{"compound": "Fe2CoNi3(10-10)", "space_group": "P-3m1", "system": "film thickness 4.3 Å", "method": "HSE06", "remark": "doubtful: the cells may be in different spin or electronic states, so their differences needn't come from the stated change", "vacuum work function [eV]": 4.25}